| Crystal | Space group | Theory | Calculated density [g/cm³] | Energy above the convex hull of competing phases [meV/atom] | Fermi-level density of states [per eV per atom] |
|---|---|---|---|---|---|
| NbPdSi | Pnma | DFT-LDA | 8.66 | -43 | 0.56 |